Calculated properties

Formula & Space group & Case & Method & Remark & Isotropic ¹¹⁹Sn hyperfine coupling a [MHz] & Axial ¹¹⁹Sn hyperfine coupling b (A∥ = a + 2b) [MHz] \\
\hline
rutile SnO2 & P42/mnm & (H_{i} + Zn_{Sn}) complex, charge 0, spin 1/2, about C1 symmetry, nucleus: Sn with 6 O at 2.05 to 2.08 Å, 4.85 Å from the atom with the most spin & DD-PBE0 on HSE06 geometries & the isotropic part lacks core polarization & 12.0 & -1.07 \\